Simulation summary

## additional W atom in carbon-doped oxide (SiCOH) with one methyl per Si atom, defect charge 0, ensemble average over cells
r2SCAN results
remark: the glass is a bond-switching model
QTAIM charge of W at the start of migration: 1.78 e
net spin moment at the start of migration: 0.0 Bohr magnetons
dNN(W) in the initial state of migration: 1.66 Å
network deformation energy of the glass in the initial configuration of the diffusion hop: 13.10 eV

## O(2×2)/Ru(0001) surface with hcp-site O at 1/4 ML coverage, W atom (in Cl4W; bonded to 4 Cl, and to O and 2 Ru of the surface) of reacted WCl6 (split into Cl4W (on O and Ru) and 2 × Cl (on Ru)), areal coverage of 0.99 per square nanometer
r2SCAN on r2SCAN+rVV10 geometries results
remark: other products may be lower
Bader atomic charge q(W) in the electronic ground state: 1.97 e
Bader charge on W in the core-hole state, including the charge of the hole: 1.54 e
Bader electron gain ΔN of the adsorbate in response to core ionization (overestimates the transferred charge): 1.26